Computed values

With BEEF-vdW, we obtain for Cu2GaRuSc4 [R-3m, rhombohedral] a calculated bandgap of 0.0 eV.